DFT results

Sr2Au4AlSn3 in P-4m2
functional: r²SCAN
size of the Al NMR quadrupolar coupling C_Q: 4.70 MHz
max. NQR freq. (Al): 1.41 MHz

AgNiCo2F8 in Cmmm
functional: r²SCAN+U
formation enthalpy: -2.07 eV/atom

Ca2MnPuO6 in R-3
functional: r²SCAN+U
magnitude of m_s(Mn) with SOC: 2.92 Bohr magnetons
magnitude of m_s(Pu) with SOC: 3.20 Bohr magnetons
total spin magnetic moment with spin-orbit coupling: 6.83 μB per formula unit

K2NiF4-type K2MgF4
functional: r²SCAN shifted to the HSE06 gap
n_∞: 1.40
high-frequency relative permittivity: 1.95
refractive index at 589 nm: 1.40
Δn (long-wavelength limit): 0.001
birefringence at 589 nm: 0.001
Abbe value: 120
lab value: refractive index = 1.377 (tetragonal, at 589 nm, along c)

tetragonal SrRuAgP in P4/nmm, tetragonal
functional: r²SCAN
400–700 nm absorption cross section per volume of a sphere in water in the small-particle limit: 23 μm²/μm³
700–1350 nm absorption cross section per volume of a sphere in water in the small-particle limit: 7.7 μm²/μm³

trigonal MgAg3Zn8 in P3m1, trigonal
functional: r²SCAN
number of 4d electrons per silver atom in filled states: 9.9
occupied Ag 4d band centre relative to E_F: -5.21 eV
number of 3d electrons per zinc atom in filled states: 10
occupied Zn 3d band centre relative to E_F: -8.09 eV

tetragonal PbPd2O4 in I4_1/a, tetragonal
functional: r²SCAN
theoretical E_g: 0.00 eV

Ag2PSe3 in P212121
functional: r²SCAN
theoretical minimum vertical gap between the valence and conduction bands: 1.37 eV

monoclinic PdTe5 in P2/m, monoclinic
functional: r²SCAN+rVV10
unscreened intraband plasma energy: 5.12 eV
lowest principal unscreened plasma frequency: 2.22 eV
lowest volume plasmon energy E_p: 17.66 eV
plasmonic FOM (−Re ε/Im ε) at 633 nm: 0.96
α_s (opaque sample): 24 %
visible light transmittance of a 10 nm film: 22 %

monoclinic TaF5 in C2/m, monoclinic
functional: r²SCAN+rVV10
NN Ta–F separation: 1.83 Å

monoclinic Pd8Pt2Ga in C2/m, monoclinic
functional: r²SCAN
volume per atom: 14.8 Å³/atom

monoclinic FeAs4 in C2/m, monoclinic
functional: r²SCAN
volume per atom: 18.1 Å³/atom

monoclinic Mg8Cu2In in C2/m, monoclinic
functional: r²SCAN
main component V_zz of the EFG tensor at Cu: 1.09 ×10²¹ V/m²
η_Q(Cu): 0.69
size of the Cu NMR quadrupolar coupling C_Q: 5.79 MHz
max. NQR freq. (Cu): 3.12 MHz
main component V_zz of the EFG tensor at In: -3.00 ×10²¹ V/m²
η_Q(In): 0.86

CaNiO3 in P63mc
functional: r²SCAN+U
number of 3d electrons per nickel atom in filled states: 8.0
nickel 3d band centre (filled states only, valence band top at zero): -3.95 eV
number of 2p electrons per oxygen atom in filled states: 5.0
oxygen 2p band centre (filled states only, valence band top at zero): -2.69 eV

orthorhombic Sc3Cu2Ga3 in Cmcm, orthorhombic
functional: r²SCAN
400–700 nm absorption cross section per volume of a sphere in water in the small-particle limit: 21 μm²/μm³
700–1350 nm absorption cross section per volume of a sphere in water in the small-particle limit: 5.9 μm²/μm³

tetragonal BaBeH4 in P4_2/nmc, tetragonal
functional: r²SCAN
m_h (∥ ab): 0.81 m_e
hole effective mass along [001]: 8.6 m_e